Simulation summary

| Compound | Space group | Functional | Result |
|---|---|---|---|
| WMoGeSi3 | Amm2 | GGA-PBEsol | a 4.562 Å; cell length b 4.562 Å; c 7.911 Å; ρ 8.809 g cm⁻³; mean NN distance 2.604 Å |
| Li2BeCrO4 | C2221 | PBE+U | a 7.116 Å; cell length b 7.264 Å; c 6.248 Å |